{"formula": "TiCoRuAl", "sg": "F-43m", "xc": "r2SCAN", "net moment [μB per atom]": 0.00}